Calculated properties

At the r²SCAN level, an O atom (bonded to 1 Ga and 2 Zn; 2.56 Å from the defect) at an O vacancy holding one H (charge -1; as H on metal; the missing O was bonded to 2 Ga and 1 Zn; nearest metals Ga at 1.7 Å, Zn at 1.9 Å, Ga at 2.5 Å, Zn at 3.2 Å and Ga at 3.3 Å) in amorphous phase of In-Ga-Zn-O with 1:3:6 cation stoichiometry (remark: not checked against measurements; a learned potential made the glass; it may ionize in a larger cell; metals trap two of the electrons, and in HSE06 such forms are almost never as stable as charge +1; without the cell's charged background, about 0.2 eV higher per unit of positive charge; with the core hole its sign may differ) shows an O 1s binding energy shift without final-state effects, relative to the O average in the defect-free film of -0.32 eV and a change in the atom's initial-state O 1s binding energy on introducing the defect of 0.16 eV. At the r²SCAN+rVV10 level, an isolated slab with 6 metal-atom layers built from bulk ferroelectric Pca21 Hf0.5Zr0.5O2 in the (001) orientation (polar axis c, Hf and Zr in alternating planes, 1×2 cell, with 2 OH⁻ on the positive face and 2 H⁺ on the negative face, doped with 2 Sm for Hf and 1 O vacancy per 53 Å² cell, dopants in the middle layers) (remark: not checked against measurements; the doped film is only metastable) shows a layer-resolved mean bond-vector change on doping, cation layer 1 from the positive polar surface of 0.04 angstrom, a layer-resolved mean bond-vector change on doping, cation layer 2 from the positive polar surface of 0.05 angstrom, a layer-resolved mean bond-vector change on doping, cation layer 3 from the positive polar surface of 0.19 angstrom, a layer-resolved mean bond-vector change on doping, cation layer 4 from the positive polar surface of 0.39 angstrom, a layer-resolved mean bond-vector change on doping, cation layer 5 from the positive polar surface of 0.51 angstrom and a layer-resolved mean bond-vector change on doping, cation layer 6 from the positive polar surface of 0.48 angstrom. According to rev-vdW-DF2, Rh(EtCp)(chd) adsorbed on Rh(100) (chd: 1,3-cyclohexadiene) (remark: this method missed its lab check) has an energy of adsorption (negative = exothermic) of -1.87 eV and a formation energy (reference species: Rh(s), CH4(g), H2(g)) of 11.85 eV. According to PBE0-D3(BJ)/SMD//B3LYP-D4 with no outer waters and a literature proton hydration energy, the ionization equilibrium [Cr(C3H2O4)(H2O)4]⁺ ⇌ H⁺ + [Cr(C3H2O4)(OH)(H2O)3] in aqueous media (ligand, in any protonation state: malonate) (remark: the same calculation in ωB97M-V/SMD missed its lab check; the method's mean absolute error on like measurements is 4.1 log units) has an acid ionization constant (pK_a) at 25 °C of 3.2. At the HISS level, interstitial N in monoclinic ZrO2 in P21/c (net spin 1 μB at charge 0 and 0 μB at charge -1, in a metastable form at charge 0) (remark: one charge is never the lowest (negative U)) shows a mass-weighted atomic displacement between the relaxed 0 and -1 charge states of 3.10 amu^½ Å and a largest shift in atomic position between the relaxed 0 and -1 charge states of 0.33 angstrom. At the r²SCAN level, a suspended 1.28 nm diameter [110]-oriented nanowire of HfN in Fm-3m, cubic (36 atoms per unit cell, composition Hf18N18) (remark: magnetic here, unlike the bulk, perhaps spuriously; another spin state competes) shows a N(EF) of 0.191 states/(eV atom). At the r²SCAN level, S_i diffusion in ZrSi2 in Cmcm, orthorhombic (between jumps S replaces a lattice Si and forces it out, taken at the rate-limiting saddle for 3D migration, where S adjoins 2 Si and 4 Zr and host Si lies off the regular sites) shows a S Bader charge of -1.53 e and a S Bader volume of 19.3 Å³. According to DD-PBE0 on HSE06 geometries, a C_O center in hexagonal La2O3 in P-3m1, trigonal (charge 0, spin 1, on the O site with 6 La at a mean 2.73 Å, about C2h symmetry, nucleus: La with 6 O at 2.34 to 2.74 Å and 1 C at 2.80 Å, 2.8 Å from the atom with the most spin, mean of 2 alike) has an atomic spin population (Voronoi partitioning) of 0.019 electrons. According to rev-vdW-DF2, the reaction HfCp2Cl2* → HfCpCl2* + (Cp)* on Si-terminated HfSi(210) (axes b < c < a) (remark: DFT didn't follow the whole path) has a Hf-C bond length in the transition state (breaking bond) of 3.27 angstrom, a ν‡ (magnitude of the imaginary frequency, fixed slab) of 47 1/cm, a q_ads(TS), net Bader charge of -0.61 e and a ZPE correction to Ea,fwd of -0.09 eV. According to r²SCAN ΔSCF on r²SCAN+rVV10 geometries, a C atom (in C5H7O2; bonded to O and 2 C; one of 2 alike) of reacted acetylacetone (enol) (split into C5H7O2 (on Zn) and H (on O)) on hydroxylated wurtzite ZnO(0001) with a bridging OH density of 5.6 × 10¹⁴ cm⁻² (surface coverage 0.92 nm⁻²) (remark: not checked against measurements; the slab has an unscreened polarization field; other products may be lower; less sure, as electrons probably drifted into a level that the hole pulls down) has a C 1s XPS binding-energy shift w.r.t. C bonded to O and 2 C in gas-phase 2,4-pentanedione (Hacac), bond lengths C-O 1.25 Å and C-C 1.43 to 1.50 Å of -2.44 eV and a final-state (screening) part of the C 1s shift (relative to C bonded to O and 2 C in gaseous Hacac, C-O 1.25 Å, C-C 1.43 to 1.50 Å) of -1.62 eV. At the r²SCAN-D4//ωB97X-D3(BJ) level, the encounter complex of IrH(PF3)3 and HI en route to the oxidative-addition product IrH2I(PF3)3 in the gas phase (S = 0) (remark: not checked against measurements) shows a ΔH(298 K) relative to separated reactants of -47.9 kJ mol⁻¹. According to r²SCAN on r²SCAN+rVV10 geometries, a C atom (bonded to 3 H and C; one of 2 alike) of intact adsorbed acetylacetone (enol) on bare In0.5Ga0.5As(110) (coverage 0.69 per nm²) (remark: the alloy is an ordered stand-in) has a net Bader charge of the carbon atom in the ground state of -0.08 e and an initial-state C 1s CLS range over like atoms (max − min) of 0.27 eV. According to r²SCAN+rVV10//rev-vdW-DF2, CH3NH2(ads) → CH3(ads) + NH2(ads) on Pt(111) (remark: not checked against measurements) has an energy change of the surface reaction, each species adsorbed on its own of 0.28 eV. At the PBEsol level, N at the Σ9 symmetric tilt boundary with GB plane (114) and tilt axis [1-10] in bcc W (A = 0.85 nm² per solute) (remark: only its sign in r2SCAN was checked against measurements) shows a Rice-Wang ΔW_sep per solute, no solute migration to a better surface site after cleavage (< 0 embrittling) of -0.57 eV. According to r²SCAN molecular dynamics, the recoil ejection of Ru from the surface of bare Ru(10-10) (kick 25° from the outward normal at a random open azimuth to the Ru atom, which has 8 Ru-Ru bonds to the surface and is outermost, 0.92 nm² cell at 0 K) (remark: not checked against measurements; r2SCAN probably overstates the slab's magnetism) has an estimated final outward KE of ejected Ru following a recoil of 11.24 eV of 0.44 eV and an estimated final outward KE of ejected Ru following a recoil of 12.2 eV of 1.44 eV. At the harmonic transition-state theory on r²SCAN+rVV10//rev-vdW-DF2 level, the CH3NH2* → CH3* + NH2* step on the ScSi(010) slab with Sc and Si in its terminating layer (bulk axis order c < a < b) (remark: the same calculation in rev-vdW-DF2 missed its lab check on barriers) shows a log₁₀ of the forward rate constant kf (s⁻¹) at 200 °C of -0.2, a log₁₀ of the forward rate constant kf (s⁻¹) at 300 °C of 2.2, a log₁₀ of the forward rate constant kf (s⁻¹) at 400 °C of 3.8, a log10 of the site-normalized backward rate constant in s⁻¹ at unit coverages, 300 °C of -10.0 and a log10 of the reaction probability per incident gas molecule at 300 °C of -3.7. At the r²SCAN level, a Mg_i center in InAl3P4 in P-43m, cubic (ordered phase of the alloy) shows a Bader charge of the Mg atom in charge state +2 of 1.65 e. At the transition-state theory with Eckart tunneling on PBE0-D3(BJ)//ωB97X-D3(BJ) level, the ligand redistribution NbH3F2(g) + SiH4(g) → NbH4F(g) + SiH3F(g) (remark: not checked against measurements) shows a log10 of the high-pressure-limit rate constant (cm³ molecule⁻¹ s⁻¹) at 100 °C of -25.7, a log10 of the high-pressure-limit rate constant (cm³ molecule⁻¹ s⁻¹) at 200 °C of -23.1, a log10 of the high-pressure-limit rate constant (cm³ molecule⁻¹ s⁻¹) at 300 °C of -21.4 and a log10 of the high-pressure-limit rate constant (cm³ molecule⁻¹ s⁻¹) at 400 °C of -20.2. At the CCSD(T)//ωB97X-D3(BJ) level, the gas-phase dissociative ionization e⁻ + Sc(tBu)Cl2 → Sc(tBu)Cl + Cl⁺ + 2 e⁻ (remark: not checked against measurements) shows a thermochemical onset at 0 K of 18.34 eV. According to r²SCAN molecular dynamics, the recoil ejection of CuBr from the surface of pristine Cu(111) after an uptake of 6.1 Br atoms nm⁻² (CuBr with its shared ligands kicked outward normal to the surface, its Cu bonded to 9 surface Cu atoms and its Br atoms making 2 bonds to surface Cu, Cu 2.03 Å under the uppermost atom, 0.66 nm², 0 K, one run at 6.232 eV recoil) has a net restoring force F acting on the recoiling CuBr at 20.69 fs of 1.64 eV/Å, a net restoring force F acting on the recoiling CuBr at 36.86 fs of 1.49 eV/Å, a net restoring force F acting on the recoiling CuBr at 59.95 fs of 1.51 eV/Å, a net restoring force F acting on the recoiling CuBr at 81.25 fs of 1.31 eV/Å, a net restoring force F acting on the recoiling CuBr at 106.4 fs of 1.00 eV/Å and a net restoring force F acting on the recoiling CuBr at 131.56 fs of 0.85 eV/Å. At the G0W0@ωB97X-D3(BJ)//ωB97X-D3(BJ) level, gaseous MgCl(NEtMe) (name: chloro(ethylmethylamido)magnesium) (remark: not checked against measurements) shows an IE of occupied level 14, numbered from the top with degenerate levels merged of 23.8 eV, an IE of occupied level 15, numbered from the top with degenerate levels merged of 24.4 eV and an IE of occupied level 16, numbered from the top with degenerate levels merged of 27.1 eV. According to optB88-vdW//rev-vdW-DF2, I loss from SiH2I2* to give SiH2I* and I* on the Si-terminated (110) facet of Mo3Si already carrying 8.9 Cl adatoms per nm² (cell cross-section 1.35 nm^2) (remark: the same calculation in rev-vdW-DF2 missed its lab check on clean surfaces' barriers; the layer rearranges into a higher form than its reference, and a lower one may exist; it binds differently on the clean surface) has a transition-state destabilization relative to the clean surface, both energies referenced to the gas (positive = less stable) of 4.27 eV. According to r²SCAN ΔSCF on r²SCAN+rVV10 geometries, an F atom (bonded to Ta, and to Hf of the surface; F-Ta 2.19 Å, F-surface Hf 2.10 Å) of intact adsorbed TaF5 on hydroxylated m-HfO2(-111) with terminal and bridging OH coverages of 2.3 and 2.3 nm⁻² (surface coverage 0.76 nm⁻²) (remark: not checked against measurements; partly dissociated, with a bond stretched by over 18%; a bond of the surface opens) has a core-level F 1s binding-energy shift relative to F bonded to Ta in gaseous TaF5, a mean over 5 such atoms of -3.01 eV, an initial-state contribution to the F 1s core-level shift relative to F bonded to Ta in gaseous TaF5, a mean over 5 such atoms of -1.50 eV and a screening contribution to the F 1s CLS with respect to F bonded to Ta in TaF5(g), averaged over 5 such reference atoms of -1.51 eV. According to r²SCAN-D4/SMD//B3LYP-D4 with no outer waters and a literature proton hydration energy, the conversion of [Ca(C2H5O7P2)(H2O)6]⁻ into [Ca(C2H4O7P2)(H2O)5]²⁻ + H2O + H⁺ in aqueous solution (ligand, in any protonation state: 1-hydroxyethane-1,1-diphosphonate) (remark: the same calculation in ωB97M-V/SMD missed its lab check; the method's mean absolute error on like measurements is 4.0 log units) has an acid ionization constant (pK_a) at 25 °C of 10.7. According to LAK on r²SCAN geometries, an O vacancy with one H 2.5 Å away (charge 0; as H on metal; the missing O was bonded to 3 In and 1 Zn; the metals nearest to the vacant site are In at 2.0 Å, In at 2.4 Å, In at 2.5 Å, In at 2.5 Å and Zn at 3.7 Å) in amorphous In-Zn-O with In:Zn = 5:1 (remark: not checked against measurements; a learned potential made the glass; it may ionize in a larger cell; this form is never the stable one in HSE06) has a standard deviation of the full EPR spectrum due to In, Ga and H hyperfine splittings of 359.3 mT, an overall ESR hyperfine broadening from In, Ga and H nuclei (standard deviation σ, single dominant nucleus excluded) of 12.5 mT and a participation ratio P of the spin distribution (~170-atom cell, whole cell = 1) of 0.037. At the transition-state theory on PBEsol with r²SCAN+rVV10's prefactor level, a single Ti adatom at an A step (with a square microfacet) of Re(0001) (remark: the same calculation in r2SCAN+rVV10 missed its lab check on barriers; the prefactor is assumed, and may be tenfold off) shows a kex,down per path (T = 25 °C) of 0.0040 s⁻¹, a kex,down per path (T = 100 °C) of 3.7 s⁻¹, a kex,down per path (T = 250 °C) of 8800 s⁻¹ and a kex,down per path (T = 400 °C) of 650000 s⁻¹. According to harmonic transition-state theory on optB88-vdW//rev-vdW-DF2, the reaction Al(N(CH3)2)(iPr-amd)* → Al(N(CH3)2)* + iPr-amd* on Al-terminated Ni2Al3(10-11) (iPr-amd: N,N'-diisopropylacetamidinate) (remark: the same calculation in rev-vdW-DF2 missed its lab check on barriers; a much lower path may exist; DFT didn't follow the whole path) has a log₁₀ of the forward rate constant kf (s⁻¹) at 200 °C of -3.7, a log₁₀ of the forward rate constant kf (s⁻¹) at 300 °C of -0.8, a log₁₀ of the forward rate constant kf (s⁻¹) at 400 °C of 1.2 and a log10 of the site-normalized backward rate constant in s⁻¹ at unit coverages, 300 °C of -2.1. According to r²SCAN, fluorine incorporated in place of oxygen in the amorphous In2O3 network (average over sites) (remark: a learned potential made the glass; not checked against measurements; the sites that gave a value needn't be typical; some of the neutral vacancies are shallow in r2SCAN, and may ionise in a larger cell) has a Fermi level, counted upwards from the conduction band minimum, at which the ion takes two electrons and parts into a neutral O vacancy and a distant ion (charge +1) of 1.08 eV. According to LAK + Landauer transport, Ta at the Σ5 (310)[001] symmetric tilt grain boundary in fcc Ir (substituting for Ir, 4.28 solute atoms per nm²) (remark: the same calculation in r2SCAN missed its lab check on pure metals' clean boundaries; may not be converged) has an additional specific resistance due to the solute of 0.207 fΩ m², an area-specific resistance of 1.03 fΩ m², an electron reflection coefficient R (mean) of 67.4 % and an area-normalised Landauer conductance, G/A of 0.6567 ×10¹⁵ S/m². At the r²SCAN+rVV10 level, a C atom (in C12H29N3Ta; bonded to 3 H and C; one of 7 alike) of the adsorbed product of the step Ta(NtBu)(NEt2)3 → Ta(NtBu)(NEt2)2* + NEt2* on pristine TiN(100) (surface coverage 0.86 nm⁻²) (remark: the product may have lower forms) shows a shortest C–H bond length of 1.09 angstrom, a largest bond length d(C–H) of 1.10 angstrom, a length of the C–C bond of 1.53 angstrom and a z coordinate relative to the highest non-hydrogen atom of the slab without adsorbate of 2.7 angstrom. According to LC-ωPBE-D3(BJ)/SMD//B3LYP-D4, the aqueous oxidation of the Si-Si bond of SiH2(NH2)-SiH3 (a cluster model of silicon-rich nitride) by H2O2 (3 extra explicit H2O, [etchant] = 1 M, multistep oxidation pathway) (remark: this method missed its lab check; the change with temperature is unreliable; probably overstates the barrier, as another protonated group would leave first) has a log10 k (Eyring, per bond, k in s⁻¹, 80 °C, 1 M etchant) of -0.1. According to r²SCAN+rVV10//rev-vdW-DF2, the reaction SiCl* + H* → HCl* + Si* on Si-terminated tetragonal MoSi2(112) precovered with 14.5 O per nm² (cell cross-section 1.24 nm^2) (remark: not checked against measurements; the surface itself rearranges; the layer rearranges into a higher form than its reference, and a lower one may exist; the layer has a lower arrangement that the search missed; may include a further rebuilding of the surface) has an energy change of the surface reaction, each species adsorbed on its own of 1.30 eV.